[DFT (PBEsol)] Cu impurity in the bcc-Mo Σ3(110) twist GB, 0.84 nm² per solute atom (remark: only its sign in r2SCAN was checked against measurements): Rice-Wang change in work of separation per solute atom, solute at its most stable site on either fracture surface (negative if embrittling) = -0.57 eV
[DFT (PBEsol)] Cu at the Σ5 (001) twist grain boundary in fcc Rh, 0.72 nm² per solute atom (remark: only its sign in r2SCAN was checked against measurements): Rice-Wang change in work of separation per solute atom, solute at its most stable site on either fracture surface (negative if embrittling) = -0.32 eV
[DFT (PBEsol)] Nb at the [1-210](10-12) STGB in hcp Ru (tilt axis [1-210], boundary plane (10-12)), 0.69 nm² per solute atom (remark: only its sign in r2SCAN was checked against measurements): Rice-Wang change in work of separation per solute atom, solute at its most stable site on either fracture surface (negative if embrittling) = 0.07 eV
[DFT (PBEsol)] interstitial C at the Σ7 (321)[-111] symmetric tilt grain boundary in CsCl-type RuAl, 1.00 nm² per solute atom (remark: not checked against measurements): Rice-Wang change in work of separation per solute atom, solute at its most stable site on either fracture surface (negative if embrittling) = -0.36 eV
[DFT (PBEsol)] Cl at the Σ11 (332)[1-10] symmetric tilt grain boundary in fcc Cu, one solute atom per 1.20 nm² (remark: only its sign in r2SCAN was checked against measurements): Rice-Wang embrittlement energy per solute atom, signed negative for embrittlers and positive for cohesion enhancers, solute not redistributed after cleavage = -1.86 eV
[DFT (r2SCAN)] Mn on the Ni site at the (101) twin boundary in MnP-type NiSi, 1.01 nm² per solute atom (remark: not checked against measurements; the fracture surfaces are metastable): Rice-Wang embrittlement energy per solute atom, signed negative for embrittlers and positive for cohesion enhancers, solute not redistributed after cleavage = -0.59 eV, Δ(2γ_int), solute left at its as-cleaved site = -0.09 J/m2, surface binding energy of the solute with respect to a substitutional site in bulk NiSi, solute left in place on cleavage, negative for binding = -0.63 eV
[RPBE] ruthenium at the coincidence-lattice interface of copper (111) with the aluminum-terminated (0001) face of α-phase Al2O3, one solute atom per 0.72 nm², with Al2O3 strained -4.2% and -4.2% to fit a 13:4 surface-cell match at 13.9° rotation (remark: the same calculation in r2SCAN missed its lab check; an idealized interface, with no sites tried inside the Al2O3; the cell's two interfaces act on each other across the thin layer; the fracture surfaces are metastable): Rice-Wang change in cleavage work per impurity atom (negative when embrittling), impurity left on the Cu side of the cleaved interface = -0.11 eV
[DFT (PBEsol)] interstitial B at the Σ5 (310)[001] symmetric tilt grain boundary in fluorite CoSi2, 0.89 nm² per solute atom (remark: not checked against measurements; the fracture surfaces are metastable): Rice-Wang embrittlement energy per solute atom, signed negative for embrittlers and positive for cohesion enhancers, solute not redistributed after cleavage = 0.00 eV
[RPBE] Ru at the Cu(001)/TiN(001) coincidence interface, one solute atom per 0.83 nm², with TiN strained 1.5% and 1.5% to fit a 13:9 surface-cell match at 33.7° rotation (remark: the same calculation in r2SCAN missed its lab check; an idealized interface, with no sites tried inside the TiN): Rice-Wang change in work of separation per solute atom, solute on the TiN fracture surface (negative if embrittling) = 2.60 eV
[DFT (PBEsol)] interstitial O at the Σ5 (310)[001] symmetric tilt grain boundary in L12 Al3Sc, one solute atom per 1.06 nm² (remark: not checked against measurements): Rice-Wang change in work of separation per solute atom, solute at its most stable site on either fracture surface (negative if embrittling) = -1.07 eV
[DFT (PBEsol)] Cl substituting for Ni at the Σ5 (210)[001] symmetric tilt grain boundary in NiAl with the CsCl structure, 0.73 nm² per solute atom (remark: not checked against measurements; a lower, rearranged form isn't counted): Rice-Wang change in work of separation per solute atom, solute at its most stable site on either fracture surface (negative if embrittling) = -4.47 eV
[DFT (r2SCAN)] interfacial O in the Rh(111)/bcc-Ta(110) coincidence-lattice supercell, 1 solute per 0.75 nm², 6:5 surface unit cell match, twist angle 19.5°, Ta strain -0.4% and -2.4% (remark: this method missed its lab check; an idealized interface, with no sites tried inside the Ta; the host has moments that may be an artifact; the conductor would break within itself first): Rice-Wang change in cleavage work per impurity atom (negative when embrittling), impurity left on the Rh side of the cleaved interface = 1.43 eV, work of separation with solute minus that without, per area (solute on the Rh side of the fracture) = 0.31 J/m2
[DFT (r2SCAN)] W at the coincidence interface of Ru(0001) with Ti-terminated TiN(111), one solute atom per 1.01 nm², matched at 16:13 surface cells, rotated by 13.9°, TiN strained by 0.3% and 0.3% (remark: this method missed its lab check; an idealized interface, with no sites tried inside the TiN; the conductor would break within itself first): Rice-Wang change in work of separation per solute atom, solute on the TiN fracture surface (negative if embrittling) = 3.19 eV, W_sep(segregated) − W_sep(clean) per unit area, solute on the TiN fracture surface = 0.50 J/m2
[DFT (r2SCAN)] S substituting for Ni at the Σ5 (310)[001] symmetric tilt grain boundary in fluorite NiSi2, one solute atom per 0.92 nm² (remark: not checked against measurements; the fracture surfaces are metastable; the cut leaves faces that lie above the crystal's plain ones): Rice-Wang change in work of separation per solute atom, solute at its most stable site on either fracture surface (negative if embrittling) = -2.61 eV, W_sep(segregated) − W_sep(clean), solute at the lowest-energy site on either fracture surface = -0.46 J/m2, solute segregation energy to the free surface of NiSi2, substitutional bulk reference, most favourable site on either fracture surface (negative favours segregation) = -5.23 eV
[RPBE] Cl substituting for Mo at the coincidence interface of tetragonal MoSi2(110) with N-terminated TiN(111), one solute atom per 0.71 nm², with TiN strained 0.9% and 0.6% to fit a 4:9 surface-cell match at 0.1° rotation (remark: the same calculation in r2SCAN missed its lab check; an idealized interface, with no sites tried inside the TiN; the fracture surfaces are metastable): Rice-Wang change in work of separation per solute atom, solute on the MoSi2 fracture surface (negative if embrittling) = -5.69 eV
[DFT (r2SCAN)] interstitial B segregated to the (114)[1-10] STGB of C11b-structured WSi2, 0.82 nm² per solute atom (remark: not checked against measurements): Rice-Wang embrittlement energy per solute atom, signed negative for embrittlers and positive for cohesion enhancers, solute not redistributed after cleavage = -0.65 eV, Δ(2γ_int), solute left at its as-cleaved site = -0.13 J/m2, free-surface segregation energy of an interstitial solute in bulk WSi2, solute at its post-cleavage position without relocation (negative if favourable) = -2.89 eV